Q: What does ωB97X-D3(BJ) give for the reactant-side complex in the gas-phase protolytic ligand exchange MoBr₄ + HN(CH₃)₂ → Mo(N(CH₃)₂)Br₃ + HBr (triplet)?
A: The Mo-Br distance (bond that the reaction breaks) is 2.39 Å, the Mo-Br Mayer bond order (bond that the reaction breaks) is 1.09, the H-N distance (bond that the reaction breaks) is 1.02 Å, the H-N Mayer bond order (bond that the reaction breaks) is 0.94, the Mo-N distance (bond that the reaction forms) is 2.31 Å and the Mo-N Mayer bond order (bond that the reaction forms) is 0.41.

Task: estimate the r2SCAN+rVV10 result for initially bare Si(111), with adatoms and rest atoms (2×2), after adsorbing 3.9 HBr per nm² (1.53 nm² cell) (remark: a rebuilt layer, which a real surface needn't reach; this method missed its lab check on level shifts).
Answer: shift of the vacuum level from the unmodified surface (against the potential deep in the slab) 0.30 eV

Task: estimate the LAK on r2SCAN geometries result for an O atom (bonded to 3 Ga; 3.12 Å from the defect) at an O vacancy holding two H (charge 0; as two H on metals; the missing O was bonded to 1 In, 1 Ga and 1 Zn; nearest metals Zn at 2.1 Å, Ga at 2.2 Å, In at 2.6 Å, Ga at 2.8 Å and Zn at 3.1 Å) in amorphous In-Ga-Zn oxide (In:Ga:Zn = 1:4:1) (remark: such values missed their lab check; a learned potential made the glass; the sign means little, as η is near 1).
Answer: quadrupole coupling C_Q of ¹⁷O 2.81 MHz

Q: What does optB88-vdW//rev-vdW-DF2 give for the elementary step H₂O* ⟶ OH* + H* on a Ru(10-15) surface precovered with 2,3-dimethylbutadiene at 1.2 nm⁻² (1.69 nm² cell, dmbd: 2,3-dimethylbutadiene) (remark: not checked against measurements)?
A: The reaction energy (each species adsorbed separately) is -0.95 eV.